Simulation summary

According to DD-PBE0 on HSE06 geometries, the Cu_i–Y_Hf pair in monoclinic hafnium dioxide [No. 14] (charge -1, spin 1/2, about C1 symmetry, nucleus: Hf with 7 O at 2.08 to 2.27 Å and 1 Cu at 2.70 Å, 2.7 Å from the atom with the most spin) (remark: this charge is never the stable one) has a net spin on the atom (in its Voronoi cell) of 0.115 electrons.
At the r²SCAN on HSE06 geometries level, the Mg_Si–Cl_C pair in 4H-carborundum (4H polytype, charge 0, spin 1/2, on the hexagonal site of C and the quasi-cubic site of Si, about C1 symmetry, nucleus: Si with 3 C at 1.83 Å, 1 Cl at 2.47 Å and 3 Si at 2.61 to 2.64 Å, with the most spin) shows a net spin on the atom (in its Voronoi cell) of 0.325 electrons.